Computed values

PbSiC2 in R3m, #160
functional: rev-vdW-DF2
enthalpy of formation: 0.9 eV per atom

In3Al2N3As2 in Cm, #8
functional: DFT-PBEsol
enthalpy of formation: -0.3 eV per atom

KYbBr3 in Pm-3m, +1.5% biaxial strain in the (111) plane, other dimensions held
functional: DFT-r2SCAN
remark: 4f levels left out
total energy per atom referenced to zero strain: 2.519 meV atom⁻¹
average of the two in-plane principal stresses (tension taken as positive): 0.785 GPa

CaZnAsH in R-3m, #166
functional: AM05
calculated energy band gap: 0.8 eV

ordered Sn2CdS1.5Te1.5 in P2/m, #10, constrained to the Sn4Ge2S3Te3 lattice
functional: B3PW91
remark: doubtful
calculated energy band gap: 0.4 eV

ordered In0.25Al0.75As0.25P0.25Sb0.5 in I212121, #24, constrained to the InGa3AsPSb2 lattice
functional: DFT-HSE06
calculated energy band gap: 1.7 eV

Sn4TiSSe9 in P3m1, #156
functional: DFT-PBEsol
remark: doubtful: it includes the strain energy of another functional's geometry
enthalpy of formation: -0.5 eV per atom

Pd2AuSn in P4/mmm, #123
functional: optB88-vdW
volume: 17 Å^3/atom

Cs2TeO2F4 in I4/mmm, #139
functional: vdW-DF3-opt1
calculated energy band gap: 3.3 eV

ordered Al2Sn0.5Si0.5Se in I-4, #82
functional: DFT-r2SCAN
hole conductivity effective mass (directional harmonic mean): 0.491 m0

Hf8NiPd in P4/mmm, #123, +1% [110] uniaxial strain
functional: DFT-r2SCAN
DOS within ~0.2 eV of E_F: 0.901 states/eV per atom
total energy per atom referenced to zero strain: 0.699 meV atom⁻¹
uniaxial stress (tension positive): 1.076 GPa

Zr4NiGaN2 in P-6m2, #187, +1.5% equibiaxial strain in (0001)
functional: PBEsol+DMFT
largest long-lived d-shell local moment in the paramagnetic state: 0.060 μB
maximum equal-time d-shell moment: 1.032 μB
quasiparticle mass enhancement: 1.042

WPtNi2Al4 in R3m, #160, +2.25% [11-20] uniaxial strain
functional: DFT-r2SCAN
volume: 13 Å^3/atom

Ba2AgAu4Sb3 in P-4m2, #115
functional: MVS
DOS within ~0.2 eV of E_F: 0.254 states/eV per atom

Nb4Si4BiSb3 in I4mm
functional: DFT-r2SCAN
volume: 19 Å^3/atom

ordered Sn0.5Ge0.5O in Pc, #7, +1% biaxial (010) strain at constant perpendicular cell length
functional: DFT-HSE06
calculated smallest valence-to-conduction band gap at the same k-point: 2.697 eV
median optical transition energy E_med: 5.620 eV

Ti5Mn3 in P4/mmm, #123, constrained to the Zr5Mn3 lattice
functional: DFT-PBEsol
remark: doubtful
optical reflectivity at a wavelength of 589 nm: 61.30 %
refractive index at 589 nm: 4.249
optical constant k at λ = 589 nm: 4.046
refractive index at 193 nm: 0.860
optical constant k at λ = 193 nm: 1.956

Ti3TaMn4 in Fmmm, #69
functional: PET-OMat-S (machine-learned potential)
bulk modulus B: 181 GPa

Ba2OTe in P4/nmm, -1% biaxial strain in the (001) plane
functional: DFT-HSE06
calculated energy band gap: 2.6 eV
expt.: unstrained Ba2OTe (P4/nmm): optical gap 3.0 eV (approximate value)

C24H15NF6O8S8 in P-1, #2
functional: HISS+SOC
calculated smallest valence-to-conduction band gap at the same k-point: 0.774 eV

InSc2Al4N7 in R3m, +2% biaxial strain in the (0001) plane, other dimensions held
functional: DFT-r2SCAN
m_e*: 0.37 m0

YFe2Al2 in I4/mmm, #139, moments aligned ferromagnetically
functional: DFT-HSE06
remark: doubtful: the cell isn't fully relaxed
volume: 18 Å^3/atom

Co3B2 in Imma, #74, constrained to the Ir3B2 lattice
functional: DFT-PBEsol
avg. NN distance r_NN: 2.032 angstrom
d_avg (Co site to first-shell neighbours): 2.094 angstrom

NbNi2Al in P4/mmm, #123
functional: DFT-PBEsol
volume: 13 Å^3/atom